r²SCAN gives RhBC2N2 (P-4m2, #115) a magnetic moment of 0.00 μB per atom.